Simulation summary

| crystal | symmetry | functional | remark | energy of mixing ΔE_mix (reference states: CdSnO₃ and CdTiO₃, both in space group R3̄) [meV/atom] |
|---|---|---|---|---|
| Cd2TiSnO6 | R3 | DFT-PBE | doubtful: it includes the strain energy of another functional's geometry | 25.79 |